{"formula": "YMnAsO6", "sg": "P312", "xc": "a learned potential, quasi-harmonic to first order, on a structure that the potential relaxed and DFT didn't", "coefficient of linear thermal expansion parallel to c at 300 K (machine learning force field) [×10⁻⁶ K⁻¹]": 3.9}
{"formula": "Cs2PbZnF6", "sg": "Fm-3m", "xc": "a learned potential, quasi-harmonic to first order, on a structure that the potential relaxed and DFT didn't", "coefficient of linear thermal expansion parallel to c at 300 K (machine learning force field) [×10⁻⁶ K⁻¹]": 17.1}
{"formula": "NiMn5N5", "sg": "P4/mmm", "xc": "a learned potential, quasi-harmonic to first order, on a structure that the potential relaxed and DFT didn't", "coefficient of linear thermal expansion parallel to c at 300 K (machine learning force field) [×10⁻⁶ K⁻¹]": 9.0}
{"formula": "palladium aluminate (PdAl2O4)", "sg": "I-42d", "xc": "a learned potential, quasi-harmonic to first order, on a structure that the potential relaxed and DFT didn't", "coefficient of linear thermal expansion parallel to c at 300 K (machine learning force field) [×10⁻⁶ K⁻¹]": 1.0}
{"formula": "nickel disulphide (NiS2)", "sg": "Fd-3m", "xc": "a learned potential, quasi-harmonic to first order, on a structure that the potential relaxed and DFT didn't", "coefficient of linear thermal expansion parallel to c at 300 K (machine learning force field) [×10⁻⁶ K⁻¹]": 5.6}
{"formula": "Y2Zr3W3N12", "sg": "I41/acd", "xc": "a learned potential, quasi-harmonic to first order, on a structure that the potential relaxed and DFT didn't", "coefficient of linear thermal expansion parallel to c at 300 K (machine learning force field) [×10⁻⁶ K⁻¹]": 5.9}